Within r2SCAN meta-GGA, orthorhombic AuPtRhSc in Pmmm is found to have a reflectance (λ = 450 nm) of 61 %, a reflectance (λ = 550 nm) of 61 %, a reflectance (λ = 633 nm) of 56 % and a reflectance (λ = 650 nm) of 56 %.

Within r2SCAN meta-GGA, trigonal Rb₃NaSe₂O₆ in P3̄m1 is found to have an electron effective mass m* of 1.50 m_0.

Within r²SCAN+rVV10 shifted to the HSE06 gap, Na3GaAs2 in Ibam is found to have a n(0) of 2.86, an ε∞ of 8.20, a refractive index at 589 nm of 3.50, a long-wavelength refractive-index anisotropy of 0.197, a birefringence at 589 nm of 0.123 and a lowest photon energy with direct absorption coefficient α_dir ≥ 1 μm⁻¹ of 1.55 eV.

Within r2SCAN meta-GGA, Mg5Pd3Zn in P63/mcm is found to have a real part of the dielectric function at 633 nm of -16 and an ε″(633 nm) of 10.